{"formula": "freestanding (001)-oriented HfO2 thin film 5 cation layers thick, cut from the ferroelectric orthorhombic Pca2_1 phase", "case": "polar c axis, bare surfaces, positive and negative faces defined by the polarization before relaxation", "xc": "r²SCAN+rVV10", "remark": "not checked against measurements; the film left that phase as it relaxed, and what it became depends on the search", "⟨M–O⟩ bond length of 2-coordinated O at the positive polar (P⁺) termination [Å]": 2.02, "average Bader charge of 2-fold coordinated O on the positive polar surface [e]": -1.27, "⟨M–O⟩ bond length of 3-coordinated O at the positive polar (P⁺) termination [Å]": 2.05, "average Bader charge of 3-fold coordinated O on the positive polar surface [e]": -1.29, "⟨M–O⟩ bond length of 4-coordinated O at the positive polar (P⁺) termination [Å]": 2.24, "average Bader charge of 4-fold coordinated O on the positive polar surface [e]": -1.35}
{"formula": "layer of CHC adsorbed on the silicon-terminated (210) face of TiSi (indexed with b < c < a)", "case": "0.97 nm² of surface per periodic cell", "xc": "rev-vdW-DF2", "φ (coverage 1.0 nm⁻²) [eV]": 4.51, "mean net charge per adsorbate from Bader analysis, coverage 1.0 per nm² [e]": -2.01, "φ (coverage 2.1 nm⁻²) [eV]": 4.43, "mean net charge per adsorbate from Bader analysis, coverage 2.1 per nm² [e]": -2.02, "φ (coverage 3.1 nm⁻²) [eV]": 4.35, "mean net charge per adsorbate from Bader analysis, coverage 3.1 per nm² [e]": -2.03}
{"formula": "single F-for-O substitution in amorphous-phase InGaZnO4", "case": "O site with d(O–Zn) = 1.91 Å and d(O–In) = 2.09, 2.18, 2.27 Å in the defect-free cell", "xc": "HSE06 (relaxed in HSE06)", "remark": "a learned potential made the glass; not checked against measurements; one site in one model", "O-vacancy filling reaction energy vs. ½F2 (q_empty = 0, q_filled = +1, EF at CBM, favorable below zero) [eV]": -3.82, "O-vacancy filling reaction energy vs. ½F2 (q_empty = +2, q_filled = +1, EF at CBM, favorable below zero) [eV]": -5.19}
{"formula": "the aqueous cleavage of the Si-O bond of Si(CH(CH3)2)(OH)2-OSiH3 (a cluster model of a low-k film or a silane's monolayer) by F⁻", "case": "3 further explicit waters, etchant at 1 mol/L, associative path", "xc": "B3LYP-D4/C-PCM", "remark": "this method missed its lab check", "increase in Gibbs energy at 25 °C across the pair of points setting the barrier in ωB97M-V [kJ/mol]": 87.4}
{"formula": "substitutional B atom in the top layer of W(110)", "xc": "rev-vdW-DF2", "h_B above the clean-surface top atomic plane [Å]": -0.49, "displacement Δr of B from its nominal lattice site [Å]": 0.79, "minimum B–W interatomic distance [Å]": 2.27, "net Bader charge of B [e]": -0.76, "maximal displacement magnitude among host atoms [Å]": 0.07}
{"formula": "amorphous In-Ga-Zn-O (In:Ga:Zn = 1:3:2)", "case": "Zn atom (bonded to 4 O; 3.84 Å from the defect) at interstitial H (charge -1; as a hydroxyl; nearest metals Ga at 2.4 Å, Zn at 2.6 Å, In at 3.0 Å, Ga at 3.1 Å and Zn at 3.3 Å)", "xc": "HSE06 on r²SCAN geometries", "remark": "such values missed their lab check; a learned potential made the glass; metals trap two of the electrons, and in HSE06 such forms are almost never as stable as charge +1; includes a lasting rearrangement of the glass", "⁶⁷Zn quadrupole coupling constant (C_Q) [MHz]": 21.5}
{"formula": "clean (100) surface of silicon with p(2×2) ordering of buckled dimers", "case": "C atom (in C4F6, which has no bond to the surface; bonded to 2 F and 2 C; one of 2 alike) of reacted octafluorocyclobutane (split into C4F6 (with no bond to the surface) and 2 × F (on Si)), surface coverage 0.85 nm⁻²", "xc": "HSE06 ΔSCF on r²SCAN+rVV10 geometries", "remark": "its lab check passed, but had no case like this; other products may be lower", "EB(C 1s) (adsorbate-free surface E_vac = 0, calibrated to one experimental line) [eV]": 296.13}
{"formula": "CH3(a) → CH2(a) + H(a) on IrAl(110)-Al/Ir", "xc": "r²SCAN+rVV10//rev-vdW-DF2", "remark": "not checked against measurements", "ΔE of reaction with adsorbates at infinite separation [eV]": -0.17}
{"formula": "gaseous RuO2Br", "case": "name: bromodioxoruthenium", "xc": "r²SCAN-D4//ωB97X-D3(BJ)", "remark": "not checked against measurements; a ground state's spin is unsure", "adiabatic IP [eV]": 9.98}
{"formula": "the reaction TiBr3* → TiBr2* + Br* on Al-terminated γ-TiAl(110)", "xc": "harmonic transition-state theory on r²SCAN+rVV10//rev-vdW-DF2", "remark": "the same calculation in rev-vdW-DF2 missed its lab check on barriers; the energy of spin polarization is rev-vdW-DF2's; the slab's lower magnetic state isn't used", "lg(k_fwd/s⁻¹) at 200 °C": 8.2, "lg(k_fwd/s⁻¹) at 300 °C": 9.0, "lg(k_fwd/s⁻¹) at 400 °C": 9.5, "common logarithm of the rate constant of the back reaction in s⁻¹ per site, at 300 °C and unit coverages": 11.3}
{"formula": "reaction CCCC* → 2 C2* on Si-terminated MnP-type RhSi(011) (axes b < a < c)", "xc": "harmonic transition-state theory on optB88-vdW//rev-vdW-DF2", "remark": "the same calculation in rev-vdW-DF2 missed its lab check on barriers", "lg(k_fwd/s⁻¹) at 200 °C": -11.0, "lg(k_fwd/s⁻¹) at 300 °C": -6.9, "lg(k_fwd/s⁻¹) at 400 °C": -4.0, "common logarithm of the rate constant of the back reaction in s⁻¹ per site, at 300 °C and unit coverages": 1.5}
{"formula": "zinc-blende GaP", "sg": "F-43m, cubic", "case": "V_Ga center, most stable configuration of each charge state", "xc": "DD-r²SCAN", "remark": "not checked against measurements", "relaxation volume ΔV_rel of the -3 charge state, Fermi energy at the valence band edge [Å³]": -10.9, "Ω_rel for q = -3 with EF at the conduction-band minimum [Å³]": -2.3, "sensitivity of the defect formation energy to biaxial tensile strain in the (001) plane, charge state -3, electron chemical potential at the VBM [meV/%]": 70, "linear coefficient of E_f(ε) for uniaxial stress in the [110] direction, ε > 0 in tension, charge state -3, εF at the VBM [meV/%]": 35}
{"formula": "the reaction CH2CH* → CH2* + CH* on Si-terminated tetragonal WSi2(112)", "xc": "optB88-vdW//rev-vdW-DF2", "remark": "not checked against measurements; the surface itself rearranges", "ΔE of reaction with adsorbates at infinite separation [eV]": -0.34}
{"formula": "thermal Ru ALD (precursor: Ru(TMM)(CO)3, first reactant: HI, second reactant: H2, substrate: Ru(0001))", "case": "doses: 10 Pa for 2 s then 100 Pa for 10 s then 100 Pa for 10 s, with 5 s purges, tmm: trimethylenemethane", "xc": "a mean-field microkinetic model on optB88-vdW//rev-vdW-DF2 (worse than guessing on published processes)", "remark": "this model missed its lab check; the model has no sink for the precursor's carbon, so any that stays limits growth; self-limited growth, with solid C favoured", "net Ru GPC at 100 °C [atoms/nm²]": 0.16, "net Ru GPC at 200 °C [atoms/nm²]": 0.50, "net Ru GPC at 300 °C [atoms/nm²]": 3.3}
{"formula": "surface step cyclo[CH2CH2CH2CH2CH2CH]* → cyclo[CH2CH2CH2CH2CHCH]* + H* on the Ru/Si-terminated CsCl-type RuSi(110) surface", "xc": "r²SCAN+rVV10//rev-vdW-DF2", "remark": "not checked against measurements", "ΔE of reaction with adsorbates at infinite separation [eV]": 0.06}
{"formula": "hydroxylated (-111) surface of monoclinic ZrO2, with 4.5 bridging OH groups per nm²", "case": "tricarbonyl(trimethylenemethane)ruthenium adsorbed on a full inhibitor layer of butanal (bound by butanal + H* → C4H9O*; 3.0 per nm²), 1.33 nm² surface unit cell, gas-phase pressure of 10 Pa", "xc": "transition-state theory on HSE06-D3(BJ)//r²SCAN+rVV10", "remark": "not checked against measurements; with estimated vibrations", "base-10 logarithm of the equilibrium fractional coverage of the intact adsorbate at 250 °C, without reactions": -8.5}